With HSE06 hybrid DFT, we obtain for the F_O substitutional defect in an W(110)/amorphous Al2O3/W(110) metal-insulator-metal stack (1.9 Å from the electrode's outer plane at interface 1, at a site bonded to 1 Al + 3 W, 8.8×10¹³ per cm²) (remark: one site in one model; not checked against measurements) a formation energy at the electrode's Fermi level (against F2 molecules and O2 molecules) of 0.04 eV.
With HSE06 hybrid DFT, we obtain for substitutional N_O in the a-Al2O3-based stack between TiN(001) electrodes, O excess 5.2 nm⁻² (1.9 Å from the electrode's outer plane at interface 1, at a site bonded to 2 Al + 1 Ti, 8.6×10¹³ per cm²) (remark: one site in one model; not checked against measurements) a formation energy at the electrode's Fermi level (against N2 molecules and O2 molecules) of 3.73 eV.
With HSE06 hybrid DFT, we obtain for Al on N's site in a stack of amorphous HfO2 between TiN(111) electrodes with 5.2 more O per nm² (in the electrode's outer plane at interface 1, at a site bonded to 6 Ti, 8.6×10¹³ per cm²) (remark: one site in one model; the defect moves or rebonds away from this site; includes a wider rearrangement of the stack; run without spin; a hybrid's energy for a metal is a doubtful reference; not checked against measurements) a formation energy at the electrode's Fermi level (against fcc Al and N2 molecules) of 5.48 eV.
With LAK, we obtain for Cl on O's site in a stack of monoclinic HfO2(010) between Pt(111) electrodes (2.1 Å from the electrode's outer plane at interface 1, at a site bonded to 2 Hf + 1 Pt, 9.4×10¹³ per cm²) (remark: one site in one model; run without spin; not checked against measurements) a formation energy at the electrode's Fermi level (against Cl2 molecules and O2 molecules) of 1.81 eV.
Calculations on Al on Si's site in a stack of amorphous SiO2 between TiN(001) electrodes with 1.7 more O per nm² (2.1 Å from the electrode's outer plane at interface 1, at a site bonded to 1 N + 3 O, 8.6×10¹³ per cm²) with LAK (remark: one site in one model; not checked against measurements) yield a formation energy at the electrode's Fermi level (against fcc Al and Si) of -1.66 eV.
With HSE06 hybrid DFT, we obtain for substitutional aluminum on the nitrogen site in an orthorhombic Hf0.5Zr0.5O2 capacitor with TiN(111) top and bottom electrodes (in the electrode's outer plane at interface 1, at a site bonded to 6 Ti, 6.3×10¹³ per cm²) (remark: one site in one model; the defect moves or rebonds away from this site; includes another atom's leaving its site; includes a wider rearrangement of the stack; includes a false magnetism of the electrode; far spins add noise; a hybrid's energy for a metal is a doubtful reference; not checked against measurements) a formation energy at the electrode's Fermi level (against fcc Al and N2 molecules) of 5.48 eV.
With r2SCAN meta-GGA, we obtain for the H_i defect in a W(001)–orthorhombic Hf0.5Zr0.5O2–W(001) heterostructure (1.4 Å from the electrode's outer plane at interface 1, 7.5×10¹³ per cm²) (remark: one site in one model; not checked against measurements) a formation energy at the electrode's Fermi level (against H2 molecules) of -0.73 eV.
Calculations on interstitial F in a stack of amorphous HfO2 between Ru(0001) electrodes (2.7 Å inside the electrode from interface 1, 10.5×10¹³ per cm²) with r2SCAN meta-GGA (remark: one site in one model; not checked against measurements) yield a formation energy at the electrode's Fermi level (against F2 molecules) of 2.82 eV.
Calculations on La on Zr's site in a stack of monoclinic ZrO2(010) between TiN(001) electrodes with 5.5 more O per nm² (8.5 Å from the electrode's outer plane at interface 1, in the monoclinic ZrO2, at a site bonded to 7 O, 9.2×10¹³ per cm²) with r2SCAN meta-GGA (remark: one site in one model; not checked against measurements) yield a formation energy at the electrode's Fermi level (against double hcp La and hcp Zr) of 1.41 eV.
With r2SCAN meta-GGA, we obtain for the N_O substitutional defect in an Pt(111)/amorphous SiO2/Pt(111) metal-insulator-metal stack (1.3 Å from the electrode's outer plane at interface 1, at a site bonded to 2 Pt + 1 Si, 9.9×10¹³ per cm²) (remark: one site in one model; not checked against measurements) a formation energy at the electrode's Fermi level (against N2 molecules and O2 molecules) of 1.89 eV.
Calculations on C on O's site in a stack of amorphous SiO2 between TaN(001) electrodes with 4.0 more O per nm² (2.3 Å from the electrode's outer plane at interface 1, at a site bonded to 1 Si + 1 Ta, 8.0×10¹³ per cm²) with r2SCAN meta-GGA (remark: one site in one model; not checked against measurements) yield a formation energy at the electrode's Fermi level (against graphite and O2 molecules) of 6.11 eV.
With LAK, we obtain for an O vacancy in an Mo(110)/amorphous SiO2/Mo(110) stack with 1.8 more O per nm² (9.2 Å from the electrode's outer plane at interface 1, in the amorphous SiO2, at a site bonded to 2 Si, 8.9×10¹³ per cm²) (remark: one site in one model; includes a wider rearrangement of the stack; not checked against measurements) a formation energy at the electrode's Fermi level (against O2 molecules) of 6.17 eV, a scavenging energy to move this site's O into the electrode (negative if favourable) (between the electrode's inner atoms) of 5.15 eV and an energy to move this site's O to the nearer interface (negative if favourable) of 2.10 eV.